Computed values

We ran r2SCAN on SnSiGe2 (space group R3m) and found that its mean atomic volume is 25 Å³/atom.